DFT-r2SCAN predicts that monoclinic SrBi<sub>2</sub>O<sub>4</sub> in C2/m has an average volume per atom of 18.9 A^3/atom. DFT-PBEsol predicts that monoclinic InAsS in P2<sub>1</sub>/m has a formation energy per atom of -0.35 eV atom⁻¹. GFN1-xTB (tight binding) predicts that SnGe in Pmm2 has an average volume per atom of 28.3 A^3/atom. PET-OMAD-S (machine-learned potential) gives tetragonal TiRuAl<sub>5</sub> in P4/mmm (remark: without LO-TO splitting) a highest optical phonon frequency at Γ of 370 cm-1. DFT-HSE06 predicts that tetragonal Co<sub>2</sub>NiZnN in P4/mmm has a lowest zone-center optical phonon frequency (negative if imaginary) of 128.7 cm-1. DFT-r2SCAN predicts that orthorhombic MnFeSi<sub>8</sub> in Cmmm has a DOS within ~0.2 eV of E<sub>F</sub> of 0.336 states/eV per atom and a spin polarization around the Fermi energy of -6.99 %. DFT-HSE06 predicts that rhombohedral ordered ZnS<sub>0.5</sub>Te<sub>0.5</sub> in R3m has a lowest zone-center optical phonon frequency (negative if imaginary) of 37.76 cm-1. r2SCAN+D3(BJ)-ATM gives InSSb3Se4Te in #8 a ΔH<sub>mix</sub> relative to InSb<sub>3</sub>STe<sub>5</sub> (Cm) and InSb<sub>3</sub>SSe<sub>5</sub> (Cm) of -2.423 meV/atom.